{"compound": "P21/c Hf0.5Zr0.5O2 co-doped with 6.25% Ta on the cation sublattice and 3.12% N on the anion sublattice", "system": "cell and ions relaxed to zero stress, single Hf15Zr15Ta2O62N2 SQS cell", "method": "HSE06", "remark": "not checked against measurements", "mean optical permittivity": 4.53}
{"compound": "amorphous SiO2 with 4.1 OH per nm²", "system": "band of the O-H stretch of hydrogen-bonded OH bonded to Si (one mode per cell) at the reacting site after the step O-H* + SiPh(OMe)3 → O-SiPh(OMe)2* + MeOH, 1.5 nm² cell", "method": "rev-vdW-DF2", "remark": "one small patch, and a learned potential made the glass; the product may have lower forms", "mean length of the stretching bonds [Å]": 0.990}
{"compound": "In-Zn-O in the amorphous phase (In:Zn at. ratio 2:1)", "system": "In atom (bonded to 5 O; 3.66 Å from the defect) at interstitial H (charge -1; as H on metal; nearest metals In at 1.8 Å, In at 1.9 Å, Zn at 2.9 Å, In at 3.0 Å and Zn at 3.4 Å)", "method": "HSE06 on r2SCAN geometries", "remark": "such values missed their lab check, which had only other elements; a learned potential made the glass; usually not the lowest form at this charge", "quadrupole coupling C_Q of ¹¹⁵In [MHz]": 258}
{"compound": "gas-phase ion-pair process e⁻ + RhO(OH)2 → RhO(OH)⁺ + OH⁻ + e⁻", "method": "B2GP-PLYP-D3(BJ)//ωB97X-D3(BJ)", "remark": "not checked against measurements; spin-contaminated", "thermochemical threshold energy at 0 K [eV]": 11.01}
{"compound": "H-covered Si(001)-2×1, strained by +3.0% in its plane", "system": "reaction Sn (second layer) + Si (top layer) → Sn (top layer) + Si (second layer) (direct exchange between the top two layers; the two bonded atoms swap places directly, with no adatom or vacancy to help), 2.51 nm² cell", "method": "r2SCAN+rVV10", "zero-point correction to the activation barrier [eV]": -0.08, "zero-point correction to the reaction energy [eV]": -0.03}
{"compound": "clean molybdenum (110) surface", "system": "reaction Hf(NMe2)4 → Hf(NMe2)3* + NMe2* (Hf(NMe2)4 = tetrakis(dimethylamido)hafnium) at a full inhibitor layer of butanethiol (bound by BuSH → C4H9S* + ½ H2; 5.9 per nm²), less one molecule per cell,, 1.54 nm² slab cell, gas phase at 10 Pa", "method": "transition-state theory on rev-vdW-DF2//r2SCAN+rVV10", "remark": "not checked against measurements; a surface atom is drawn up, over an unknown barrier; from a constrained structure, not a true saddle; the final products' energy is unknown; with estimated vibrations", "log10 of the net rate per site in s⁻¹, ignoring competing reactions (150 °C)": -76.6, "log10 of the net rate per site in s⁻¹, ignoring competing reactions (250 °C)": -63.2, "log10 of the net rate per site in s⁻¹, ignoring competing reactions (350 °C)": -54.0}
{"compound": "gaseous BH2F", "system": "name: fluoroborane", "method": "ωB97M-V without VV10//ωB97X-D3(BJ)", "remark": "not checked against measurements", "mean static electronic polarizability [Å³]": 2.53}
{"compound": "bare Si(100) in the p(2×2) buckled-dimer reconstruction", "system": "surface Si atom (bonded to 3 Si; 0.7 Å below the surface's top heavy atom; one of 4 alike)", "method": "r2SCAN on r2SCAN+rVV10 geometries", "remark": "less sure, as electrons probably drifted into a level that the hole pulls down", "Bader charge of Si (with the core hole, counting its charge) [e]": -1.14}
{"compound": "In-Ga-O in the amorphous phase (In:Ga at. ratio 1:1)", "system": "Ga atom (bonded to 4 O; to 5 O without the defect; 3.62 Å from the defect) at an O vacancy holding two H (charge +2; as one H on metal and a hydroxyl; the missing O was bonded to 1 In and 2 Ga; nearest metals Ga at 1.8 Å, Ga at 1.9 Å, In at 2.4 Å, Ga at 3.4 Å and In at 3.8 Å)", "method": "r2SCAN", "remark": "such values missed their lab check; a learned potential made the glass", "quadrupole coupling C_Q of ⁷¹Ga [MHz]": 13.6, "field-gradient asymmetry η": 0.80}
{"compound": "the first transition state in the aqueous cleavage of the Ge-Si bond of Ge(OSiH3)2(SiH3)-SiH3 (a cluster model of SiGe under its native oxide) by water", "system": "3 further explicit waters, in pure water, direct path with no adduct; at this point: Ge-O forms, Ge-Si breaks and H transfer", "method": "ωB97M-V/SMD//B3LYP-D4", "Ge-Si Wiberg bond order (bond to the leaving group)": 0.11, "intrinsic atomic orbital charge on the central Ge [e]": 1.27, "intrinsic atomic orbital charge on the leaving Si [e]": -0.26, "Ge-O Wiberg bond order (forming bond)": 0.71}
{"compound": "ZnZr2", "space_group": "#139", "method": "r2SCAN", "remark": "the lattice has imaginary phonons at 295 K in one or more functionals", "lattice constant a [Å]": 3.291, "lattice constant c [Å]": 11.302, "experiment": "a = 3.3, c = 11.26 Å (MoSi2 type)"}
{"compound": "splitting of CHOH* into CH* and OH* on the silicon-terminated (021) face of ZrSi2 (c the shortest axis, b the longest)", "method": "RPBE//rev-vdW-DF2", "remark": "not checked against measurements", "reaction energy (each species adsorbed separately) [eV]": -2.01}
{"compound": "a-TiO2 (4.1 OH/nm²)", "system": "reaction O-H* + HfCp2Me2 → O-Hf(C5H5)Me2* + CpH (HfCp2Me2 = bis(cyclopentadienyl)dimethylhafnium), slab cell with a surface area of 1.46 nm²", "method": "optB88-vdW//r2SCAN+rVV10", "remark": "not checked against measurements; one patch of a glass that a learned potential made", "reaction energy (from the separated reactants to the adsorbed products) [eV]": -1.63, "reaction energy (from the separated reactants to the separated products) [eV]": -0.86, "reaction energy (from the separated reactants to the separated products, with the surface annealed) [eV]": -0.96, "desorption energy of the gaseous product [eV]": 0.77}
{"compound": "clean ruthenium (0001) surface", "system": "reaction RuCp2 → C10H9Ru* + H* (by C-H scission; RuCp2 = bis(cyclopentadienyl)ruthenium) at a full inhibitor layer of butylphosphonic acid (bound by BuPO3H2 → PC4H10O3* + ½ H2; 5.7 per nm²), less one molecule per cell,, slab cell with a surface area of 1.57 nm²", "method": "r2SCAN+rVV10", "remark": "not checked against measurements; an unconfirmed saddle; the reference layer relaxed to a lower form; the top may be a constrained point on the way into the layer", "transition-state energy (relative to the separated reactants) [eV]": 1.48, "activation barrier (from the adsorbed state) [eV]": 2.01, "shift of the transition-state energy by the inhibitor (inhibited less uninhibited surface, each at its best site) [eV]": 3.56}
{"compound": "AlMe2Cl adsorbed on bare cubic TaN(100), distorted", "system": "adsorbed as the whole molecule, 0.65 per square nanometre", "method": "rev-vdW-DF2", "remark": "the same calculation in r2SCAN+rVV10 missed its lab check; the thin slab distorts; counts from the monomer, though the vapour can be largely dimers; the surface is metastable, as it has a lower form", "adsorption energy (negative if bound) [eV]": -2.36}
{"compound": "MgSiO3, amorphous phase", "method": "r2SCAN on r2SCAN+rVV10 cells", "remark": "a learned potential made the glass", "computed gap with tail states [eV]": 4.49}
{"compound": "borophosphosilicate glass with three B and two P to 14 Si (modelled as Si28B6P4O75)", "system": "reaction B-O + HF → B-F + H-O of one molecule with one B-O bond, at one 1.37 Å bond picked for a low transition state, with the attacked B bonded to 3 O, and the leaving O to 1 B and 1 Si at an angle of 127° to the bond", "method": "r2SCAN on r2SCAN+rVV10 geometries", "remark": "barely checked against measurements; the glass is a bond-switching model; probably about 0.2 eV too low, to judge by coupled cluster on molecules", "transition-state energy (relative to the free gas and the empty glass) [eV]": 0.66, "activation barrier (from the molecule's lowest state beside the bond) [eV]": 0.99}
{"compound": "free pair of neutral krypton and niobium atoms", "system": "lowest electronic state found, relative to the separated-atom limit", "method": "scalar-relativistic MP2", "remark": "not checked against measurements", "interaction energy (0.9 Å apart) [eV]": 296.0, "interaction energy (1 Å apart) [eV]": 195.0, "interaction energy (1.1 Å apart) [eV]": 129.5, "interaction energy (1.2 Å apart) [eV]": 87.49, "interaction energy (1.3 Å apart) [eV]": 58.95, "interaction energy (1.4 Å apart) [eV]": 40.08}
{"compound": "gaseous CFClI", "system": "name: chlorofluoroiodomethyl radical", "method": "CCSD(T)//ωB97X-D3(BJ)", "adiabatic ionization energy [eV]": 7.88}
{"compound": "4H-SiC", "space_group": "P63mc", "system": "interstitial Ir, in its lowest form at each charge", "method": "HSE06", "remark": "not checked against measurements", "relaxation volume (charge +1, Fermi level at the valence band top) [Å³]": 20.7, "relaxation volume (charge +1, Fermi level at the conduction band bottom) [Å³]": 21.0, "slope of the formation energy with tensile biaxial strain in the (001) plane (charge +1, Fermi level at the valence band top) [meV/%]": -550, "slope of the formation energy with tensile strain under uniaxial stress along [100] (charge +1, Fermi level at the valence band top, minimum over orientations) [meV/%]": -229, "slope of the formation energy with tensile strain under uniaxial stress along [100] (charge +1, Fermi level at the valence band top, maximum over orientations) [meV/%]": -212}
{"compound": "gas-phase reaction Al(CH3CH(CH2)CH3)2Cp → Al(CH3CH(CH2)CH3)Cp + CH3CH(CH2)CH3", "method": "PBE0-D3(BJ)", "remark": "not checked against measurements", "reaction enthalpy at 298 K [kJ/mol]": 293.2, "reaction entropy at 298 K and 1 bar [J/(mol K)]": 199}
{"compound": "wurtzite CdSe", "space_group": "P63mc", "system": "interstitial Si", "method": "DD-RSH-CAM", "distance from the Si atom to its nearest neighbour, Se (charge +2) [Å]": 2.53, "distance from the Si atom to its nearest neighbour, Se (charge 0) [Å]": 2.36}
{"compound": "InGaZnO4 quenched into the amorphous state at 270 K ps⁻¹", "system": "Zn atom (neighbours O at 1.88, 1.95 and 1.97 Å; nearest metal Ga at 2.98 Å; 1.95 Å from the defect) at an O vacancy (charge +1; the missing O was bonded to 2 In and 1 Zn; nearest metals Zn at 1.9 Å, In at 2.2 Å, In at 2.5 Å, Zn at 2.8 Å and Zn at 3.1 Å)", "method": "r2SCAN", "remark": "not checked against measurements; a learned potential made the glass; the isotropic part lacks core polarization; this form is never the stable one in HSE06", "isotropic ⁶⁷Zn hyperfine coupling [MHz]": 122, "principal ⁶⁷Zn hyperfine value (smallest in size) [MHz]": 115, "principal ⁶⁷Zn hyperfine value (middle in size) [MHz]": 116, "principal ⁶⁷Zn hyperfine value (largest in size) [MHz]": 135}
{"compound": "bare β-Si3N4 (10-10) surface", "system": "Cl atom (bonded to Si of the surface) of reacted AlMe2Cl (split into CH3Al (on N), CH3 (on Si) and Cl (on Si)), adsorbate coverage of 0.76 per nm²", "method": "r2SCAN on r2SCAN+rVV10 geometries", "remark": "other products may be lower", "Bader charge of Cl (ground state) [e]": -0.77, "Bader charge of Cl (with the core hole, counting its charge) [e]": 0.02, "adsorbate's gain of Bader electrons with the core hole (which overstates the charge transfer)": 0.20}